Computed values

Q: What does DFT-LDA give for wurtzite-type AlN with yttrium substituted on 8.33% of the cation sites ((0001) film at +1% biaxial strain, one quasi-random Al44Y4N48 cell) (remark: the same calculation in r2SCAN+rVV10 missed its lab check)?
A: The electromechanical coupling kt² is 13.3 %.

Task: estimate the DFT-LDA result for Mg-Ta co-doped wurtzite GaN with 33.3% Mg and 16.7% Ta on the cation sites (stress-free, one quasi-random Ga24Mg16Ta8N48 cell) (remark: not checked against measurements).
Answer: electromechanical coupling kt² 15.0 %